Simulation summary

Within MACE-MPA-0 (machine-learned potential), DyCd(1 1 0) (Pm-3m) (10.5 Å slab) is found to have a surface energy per unit area of 0.80 J/m2.

MoNi8(1 0 0) (I4/mmm) (7.4 Å slab) was studied in AM05 (remark: doubtful: it includes the strain energy of another functional's geometry), where its surface energy per unit area equals 3.00 J/m2.